gaseous GaMe2Ph, name: dimethyl(phenyl)gallium
functional: ωB97M-V//ωB97X-D3(BJ)
Ga 4p share of the extra electron's orbital in the relaxed anion: 53 %
Ga 4s share of the extra electron's orbital in the relaxed anion: 14 %
C 2p share of the extra electron's orbital in the relaxed anion: 14 %
H 1s share of the extra electron's orbital in the relaxed anion: 6 %
share of the extra electron's orbital in the relaxed anion that lies outside the free atoms' occupied shells: 10 %
root-mean-square radius of the extra electron's orbital in the relaxed anion: 2.4 Å

gas-phase dissociative ionization e⁻ + Ru(acac)2(CO) → Ru(acac)(CO) + acac⁺ (rearranged) + 2 e⁻, acac: acetylacetonato
functional: PBE0-D3(BJ)//ωB97X-D3(BJ)
remark: not checked against measurements
thermochemical threshold energy at 0 K: 12.10 eV

the reaction CO2* → CO* + O* on Ir(111) precovered with 9.7 O per nm², 1.03 nm² cell
functional: RPBE//rev-vdW-DF2
remark: not checked against measurements; the layer rearranges into a higher form than its reference, and a lower one may exist; the search may have missed a lower arrangement of the layer
reaction energy (each species adsorbed separately): 1.66 eV

the reaction Mo(N(CH3)2)2* + H* → Mo(N(CH3)2)* + HN(CH3)2* on Si-terminated hexagonal MoSi2(10-11)
functional: harmonic transition-state theory on rev-vdW-DF2
remark: this method missed its lab check on barriers; a lower path, on which other bonds change too, may exist
log10 of the forward rate constant in s⁻¹ (200 °C, per site at unit coverages): -2.5
log10 of the forward rate constant in s⁻¹ (300 °C, per site at unit coverages): 0.5
log10 of the forward rate constant in s⁻¹ (400 °C, per site at unit coverages): 2.5
log10 of the backward rate constant in s⁻¹ (300 °C, per site at unit coverages): 1.0

ScAl₃ [Pm3̄m], freestanding 0.61 nm (100) film, 3 atomic layers, both faces Al-terminated, with 6 O atoms/nm² adsorbed in an ordered layer on the top face, 300 K, current along [011]
functional: PBEsol on rescaled r2SCAN geometries
remark: not checked against measurements
ballistic conductance per width: 3.84 G₀/nm
ballistic conductance per cross-sectional area: 0.487 ×10¹⁵ S/m²
ratio to the bulk's ballistic conductance per area: 0.844
ratio to the bulk's conductivity (at the same constant relaxation time): 0.700
ratio to the clean film's ballistic conductance (along the same crystal direction): 0.689

OH/H-terminated Si(100)-(2×1) (one of each per dimer, all OH on the same side of the dimer row), C atom (in C7H6O; bonded to 3 C) of reacted benzaldehyde (inserted into a surface Si-Si bond), coverage 0.85 per nm²
functional: PBEsol ΔSCF on r2SCAN+rVV10 geometries
remark: its lab check passed, but had no case like this; other products may be lower
core-level C 1s binding energy (from the vacuum level of the adsorbate-free surface, calibrated to one measured line): 289.17 eV

CH₃CH₂CHC* → CH₂CH₂CHC* + H* on Rh(211)
functional: r2SCAN+rVV10//rev-vdW-DF2
remark: not checked against measurements; the slab's lower magnetic state isn't used
reaction energy (each species adsorbed separately): -0.17 eV

α-PbO₂ phase of TiO₂ with 1 Be substituting for Ti and 2 F for O per 8-formula-unit cell, lowest arrangement found, stress-free
functional: DFT (LDA)
remark: the same calculation in r2SCAN+rVV10 missed its lab check; the α-PbO2-type cell is partly reconstructed; these methods wrongly put other TiO2 phases below rutile; the α-PbO2-type cell's phonons weren't tested
energy relative to the rutile phase: -24.6 meV per formula unit

the reaction COOH* → CO* + OH* on Mo(321)
functional: harmonic transition-state theory on r2SCAN+rVV10//rev-vdW-DF2
remark: the same calculation in rev-vdW-DF2 missed its lab check on barriers
log10 of the forward rate constant in s⁻¹ (200 °C): 8.2
log10 of the forward rate constant in s⁻¹ (300 °C): 9.1
log10 of the forward rate constant in s⁻¹ (400 °C): 9.7
log10 of the backward rate constant in s⁻¹ (300 °C, per site at unit coverages): -7.4

rocksalt MgO with 4 Mg replaced by Be in a supercell of 16 formula units, one quasi-random cell, (111) film at 0% biaxial strain, space group P1
functional: DFT-PBEsol
remark: not checked against measurements; for one orientation of the dopants
lowest zone-center optical phonon (32-atom cell, no LO-TO splitting): 168 cm-1
highest zone-center optical phonon (32-atom cell, no LO-TO splitting): 946 cm-1

the gas-phase dissociation Ir(SiH3)(CO)3 → Ir(SiH3)(CO)2 + CO
functional: PBE0-D3(BJ)//ωB97X-D3(BJ)
remark: not checked against measurements
bond dissociation energy at 0 K: 1.90 eV

gaseous MoO2Cl2(NHMe2)⁺, doublet, in loosely held pieces, cation of: dichloro(dimethylamine)dioxomolybdenum
functional: ωB97X-D3(BJ)
Hirshfeld charge on the Mo atom: 0.91 e
least positive Hirshfeld charge on one O atom: -0.33 e
most positive Hirshfeld charge on one O atom: -0.28 e
Hirshfeld charge on each Cl atom: -0.08 e
Hirshfeld spin population on the Mo atom: 0.00
Hirshfeld spin population on each O atom: 0.00